Calculated properties

half-Heusler CoTiAs by PET-OMat-S+D3(BJ) (machine-learned potential) (remark: without LO-TO splitting) => highest optical phonon frequency at Γ 296 cm⁻¹
Al<sub>4</sub>AgMg [C2/m, #12] by HSE06 hybrid DFT (remark: without LO-TO splitting) => highest optical phonon frequency at Γ 316 cm⁻¹
Al<sub>4</sub>GaInPd<sub>4</sub> [C2/m, #12], -3% strain along [001], no Poisson relaxation by CHGNet 0.3.0 (machine-learned potential) (remark: doubtful: it relaxed to a cell whose proportions differ from the given one's by over 8%) => lowest zone-centre optic mode frequency (negative when imaginary) 23.97 cm⁻¹
Co<sub>5</sub>Ni [P2/m, #10] by r²SCAN+rVV10 => density of states within about 0.2 eV of the Fermi energy 0.891 states/eV per atom, spin polarization around the Fermi energy -71.02 %, maximum spin magnetic moment on a single atom 1.971 μB
MgHgTe2 [P3m1] by r2SCAN meta-GGA => hole conductivity effective mass (directional harmonic mean) 0.183 m_e
SnAlLa [P-6m2, #187] by MACE-MPA-0 (machine-learned potential) (remark: without LO-TO splitting) => highest optical phonon frequency at Γ 323 cm⁻¹
InAuSr [P-1, #2] by HSE06 hybrid DFT => density of states within about 0.4 eV of the Fermi energy 0.441 states/eV per atom
Mg<sub>3</sub>PbSeTe<sub>3</sub> [P3m1, #156], cell parameters taken from HgMg<sub>3</sub>SeTe<sub>3</sub> by r2SCAN meta-GGA (remark: without LO-TO splitting) => highest optical phonon frequency at Γ 316 cm⁻¹
RhMo<sub>3</sub> [Fm-3m, #225] by HSE06 hybrid DFT => lowest zone-centre optic mode frequency (negative when imaginary) -199.0 cm⁻¹
TiRh2Al3 [Pm] by PET-MAD-S 1.6 (machine-learned potential) => lowest zone-centre optic mode frequency (negative when imaginary) 87.59 cm⁻¹
MoNbSi<sub>2</sub> [Imm2, #44], cell parameters taken from NbMoAs<sub>2</sub> by DFT (PBEsol) => density of states within about 0.2 eV of the Fermi energy 0.644 states/eV per atom, mean Fermi speed 3.077 10⁵ m/s, orientationally averaged unscreened plasma frequency 3.500 eV, product of resistivity and electron mean free path, averaged over directions 15.35 10⁻¹⁶ Ω m²
Al2AsSb [P-4m2], -2.4% biaxial strain in the (001) plane by HSE06 hybrid DFT => calculated E<sub>g</sub> 1.35 eV
Al<sub>2</sub>AgCuS<sub>2</sub>Se<sub>2</sub> [P1, #1] by DFT (PBEsol) (remark: doubtful) => total (electronic + ionic) dielectric constant 9.3
ScNbSn [P4/nmm] by HSE06 hybrid DFT => lowest zone-centre optic mode frequency (negative when imaginary) 82.47 cm⁻¹
Mg2Pb4TeSSe4 [C2/m] by PET-MAD-S 1.6 (machine-learned potential) => polycrystalline shear modulus in the Voigt-Reuss-Hill approximation 21.69 GPa, VRH-averaged elastic modulus E 57.08 GPa, Poisson's ratio ν<sub>H</sub> in the Hill approximation 0.316, polycrystalline longitudinal sound velocity 3.408 km/s, speed of sound (shear waves, polycrystal) 1.768 km/s, Debye temperature from elastic wave velocities 196.4 K
PdSbAs [Pmn2<sub>1</sub>, #31], under biaxial strain of +0.8% in the (001) plane by DFT (PBEsol) => lowest zone-centre optic mode frequency (negative when imaginary) 78.56 cm⁻¹